1. ThRhBi (space group F-43m): r2SCAN+rVV10 effective hole mass m<sub>h</sub>* along the direction of largest mass 0.34 m₀, energy separation to the next band at the valence band maximum 0.00 eV, smallest splitting between the lowest and next conduction bands near the conduction band minimum 0.45 eV, minimum splitting between the top two valence bands near the VBM 0.00 eV, mean effective mass m* of the heavier charge carrier 0.34 m₀
2. PtAsS (space group P2<sub>1</sub>3, No. 198): DFT (r2SCAN) solar absorption efficiency of a flat surface 54 %, −Re(ε)/Im(ε) at a wavelength of 633 nm 0.00, reflectance (633 nm) 29 %
3. Na2Pb2O3 (space group C2/c): DFT (r2SCAN) magnetization M 0.00 Bohr magnetons per atom
4. InBa<sub>2</sub>O<sub>3</sub>Cl (space group P4/nmm, No. 129): DFT (r2SCAN) atomic volume 19.3 Å³ per atom
5. Ga<sub>2</sub>AuMg<sub>6</sub> (space group P-62c, No. 190): DFT (r2SCAN) magnetization M 0.00 Bohr magnetons per atom
6. HgCa<sub>2</sub>N (space group P-3m1, No. 164), wavelength: 1550, thickness: 10: DFT-PBEsol CIELAB a* 18, CIE b* 1, C* (CIE L*C*h) 18, solar absorption efficiency of a flat surface 52 %, T<sub>vis</sub> (daylight, 10 nm thick film) 47 %, energy width of the hyperbolic regime 0.86 eV
7. potassium orthovanadate (space group I-42m, No. 121), gap: G0W0: the Bethe-Salpeter equation (on r2SCAN's bands, from G0W0's gap) computed lowest dipole-allowed excitonic transition energy (using the G_0W_0 gap) 4.25 eV
8. Pt<sub>9</sub>Pd<sub>6</sub>OsP<sub>2</sub> (space group C2/m, No. 12): DFT (r2SCAN) volumetric mass density 16.42 g/cm^3, cohesive energy E<sub>c</sub> 5.21 eV per atom, DOS at E<sub>F</sub> 0.765 per eV per atom